Simulation summary

r2SCANh gives orthorhombic Bi2ZnB2O7 (No. 32) (remark: of the electrons alone, at long wavelengths) a refractive index of 2.02 and a birefringence of 0.0655.